DFT-r2SCAN predicts that InCl (Cmcm) (+1.5% (001) biaxial strain) has a distance from Cl to its farthest first-shell neighbor of 3.151 Å and an ε_⊥ (normal to the (001) plane) of -1.539 %.
DFT-r2SCAN predicts that CsRbHOCl (P1) (+0.75% (001) biaxial strain) has a distance from Cl to its farthest first-shell neighbor of 2.916 Å and an ε_⊥ (normal to the (001) plane) of -0.415 %.
r2SCAN+D3(BJ) gives Cl (P21/c) (pressure: 1.5 GPa) a distance from Cl to its farthest first-shell neighbor of 2.017 Å and a relative volume change of -11.03 %.
DFT-r2SCAN predicts that LuFCl2 (C2/c) (pressure: 12 GPa) has a distance from Cl to its farthest first-shell neighbor of 3.271 Å and a relative volume change of -12.75 %.
r2SCAN+rVV10 predicts that TaGaSeCl4 (C2) (uniaxial [100] strain of -3%) has a distance from Cl to its farthest first-shell neighbor of 2.356 Å and an average lateral strain of 1.132 %.